First-principles data

DFT-PBEsol gives the K-Na-In-Al compound KNa3In2Al2 (space group P-4m2) an E_form of 0.05 eV atom⁻¹. DFT-PBEsol gives Zn3CdS3Se (space group Cm) an E_form of -0.73 eV atom⁻¹. DFT (LDA) predicts that the cobalt nickel palladium silicide CoNiPd2Si8 (space group Pmmm) (remark: doubtful: it includes the strain energy of another functional's geometry) has an E_form of -0.41 eV atom⁻¹. PET-MAD-S 1.6 (machine-learned potential) predicts that Ga2In5Al3As4Sb6 (space group Pm) has an E_form of -0.30 eV atom⁻¹. DFT-PBEsol predicts that Sn5CGe4 (space group Imm2) has an E_form of 0.27 eV atom⁻¹. DFT-r2SCAN predicts that HgCd4MgSe4S2 (space group Cm) has an E_form of -0.79 eV atom⁻¹. revPBE+D3(BJ) gives hexagonal trirubidium antimonide (space group P63/mmc) (remark: doubtful: it includes the strain energy of another functional's geometry) an E_form of -0.34 eV atom⁻¹. MACE-MPA-0 (machine-learned potential) gives SnGe2SeTe2 (space group P3m1) an E_form of -0.22 eV atom⁻¹.